Simulation summary

[PW91] face-centered cubic titanium (remark: doubtful: it includes the strain energy of another functional's geometry): energy relative to the hcp structure = 56.57 meV/atom